- Fr2TlScCl6 (space group Fm-3m): DFT-PBEsol (remark: without LO-TO splitting) ω_max(Γ) 290 cm^-1
- WRu (space group Pmma): DFT-PBEsol DOS within ~0.2 eV of EF 1.056 states/eV per atom, avg. Fermi velocity vF 3.775 10⁵ m/s, unscreened plasma energy averaged over polarisation directions 6.610 eV, direction-averaged ρλ 5.936 10⁻¹⁶ Ω m²
- CoAuCu (space group P3m1), +2% biaxial strain in the (11-20) plane: EAM (force field) average volume per atom 13.9 A^3/atom
- Ta2FeCoNi4 (space group Cmmm): DFT-r2SCAN unit cell dimension a 5.081 Å, unit-cell parameter b 7.540 Å, unit-cell parameter c 5.088 Å, density 12.12 g/cc, mean nearest-neighbour (NN) spacing 2.534 Å
- ordered TiGe0.5Si1.5 (space group Pmm2): DFT-r2SCAN formation enthalpy -0.31 eV/atom
- Mg2HfO4 (space group C2/m): SCAN+rVV10 (remark: doubtful: it includes the strain energy of another functional's geometry) formation enthalpy -3.37 eV/atom
- In6PAs3Sb2 (space group P-4m2): DFT-r2SCAN average volume per atom 30.2 A^3/atom
- Ba4Zr3PbO12 (space group Im-3m): DFT-r2SCAN (remark: without LO-TO splitting) ω_max(Γ) 761 cm^-1
- ordered HfGa0.5Al1.5 (space group R-3m): DFT-r2SCAN (remark: without LO-TO splitting) ω_max(Γ) 485 cm^-1
- NbMoSe3Te (space group P3m1): DFT-HSE06 DOS within ~0.2 eV of EF 0.089 states/eV per atom, spin polarization ratio near the Fermi energy -49.83 %, largest single-site spin moment (m_max) 0.601 μB
- Mn3Co4Pb (space group I4/mmm): DFT-PBEsol lowest Γ-point phonon frequency excluding acoustic modes (imaginary reported as negative) 126.3 cm^-1
- Ba3Sr2SnS6 (space group C2): DFT-r2SCAN average volume per atom 30.2 A^3/atom
- CuAlSnS4 (space group I-4): DFT-PBEsol elastic stiffness coefficient c13 34.74 GPa, elastic stiffness coefficient c33 64.86 GPa, elastic stiffness coefficient c44 35.14 GPa, Poisson's ratio νH in the Hill approximation 0.260, polycrystalline longitudinal sound velocity 4.489 km/s, shear sound speed (polycrystalline) 2.557 km/s
- ordered MgSe0.25Te0.75 (space group I-42m), biaxially strained by +0.8% in the (001) plane: DFT-r2SCAN energy difference ΔE with respect to the unstrained lattice 0.496 meV per atom, mean in-plane stress σ∥ (positive = tensile) 0.310 GPa
- K2NaBr3 (space group Immm): DFT-r2SCAN electron band mass 0.37 m0
- ZnCdSe2 (space group P4/mmm): DFT-PBEsol average volume per atom 20.5 A^3/atom
- MoNbCSn (space group P-3m1): PET-MAD-S 1.6 (machine-learned potential) Voigt–Reuss–Hill shear modulus 74.85 GPa, VRH Young's modulus 191.9 GPa, elastic stiffness coefficient c11 228.4 GPa, elastic stiffness coefficient c12 90.61 GPa, elastic stiffness coefficient c13 106.0 GPa, elastic stiffness coefficient c33 263.1 GPa
- TiNi2Pb (space group Fm-3m), in the unit cell of TiNi2Sn: OFR2 calculated Eg 0.00 eV
- AgSn2 (space group Fm-3m): PBEsol+D3(BJ) (remark: without LO-TO splitting) ω_max(Γ) 131 cm^-1
- CaAl2C2 (space group P-3m1): DD-r2SCANH calculated minimum direct band gap 2.960 eV
- vanadium dichloride (space group C2/m), under +3% shear between [010] and [001]: HISS magnetization M 0.00 μB per atom
- CsVTe2 (space group C2/c): optPBE-vdW formation enthalpy -0.66 eV/atom
- rhombohedral Bi2Te3 (space group R-3m), -2.4% uniaxial strain along [1-100]: GFN1-xTB (tight binding) energy difference ΔE with respect to the unstrained lattice 1.470 meV per atom, uniaxial stress (+ tensile, − compressive) -0.623 GPa
- GdCuMnGe2 (space group I-4m2), ε_biax = -3.6% in the (100) plane, all other strains zero: SevenNet-l3i5 (machine-learned potential) (remark: without LO-TO splitting) ω_max(Γ) 249 cm^-1